DFT results

r²SCAN+U predicts that Fe4Ta2O9 (Cc) has a ρ of 7.15 g/cm³ and an E_hull (compound itself excluded from the hull) of 3 meV/atom.